{"compound": "pyrochlore Tm2Sn2O7", "method": "DFT (r2SCAN)", "average Bader volume per Tm atom [Å³]": 12.4, "average Bader volume per Sn atom [Å³]": 9.9, "average Bader volume per O atom [Å³]": 13.1}
{"compound": "La3AlO", "space_group": "Pm-3m", "method": "r2SCAN+rVV10", "average Bader volume per La atom [Å³]": 25.6, "average Bader volume per Al atom [Å³]": 37.8, "average Bader volume per O atom [Å³]": 11.9}
{"compound": "YCuGe", "space_group": "#194", "method": "DFT (r2SCAN)", "average Bader volume per Y atom [Å³]": 15.6, "average Bader volume per Cu atom [Å³]": 17.1, "average Bader volume per Ge atom [Å³]": 24.7}
{"compound": "Na3Mn4Te6", "space_group": "#12", "method": "r2SCAN+rVV10", "average Bader volume per Na atom [Å³]": 10.1, "average Bader volume per Mn atom [Å³]": 16.1, "average Bader volume per Te atom [Å³]": 47.7}